HSE06 on r²SCAN geometries gives a Ga atom (bonded to 5 O; 3.36 Å from the defect) at interstitial H (charge -1; as H on metal; nearest metals In at 1.8 Å, In at 1.8 Å, Ga at 2.7 Å, Ga at 3.1 Å and In at 3.2 Å) in amorphous form of InGaZnO4 (remark: such values missed their lab check; a learned potential made the glass; usually not the lowest form at this charge) a ⁷¹Ga quadrupolar coupling constant C_Q of 20.2 MHz.

LAK on r²SCAN geometries predicts that a Ga atom (bonded to 4 O at 1.82 to 1.92 Å) in amorphous In-Ga oxide (In:Ga = 1:1) (defect-free, quenched sample 3) (remark: such values missed their lab check; a learned potential made the glass) has a ⁷¹Ga quadrupolar coupling constant C_Q of 24.1 MHz.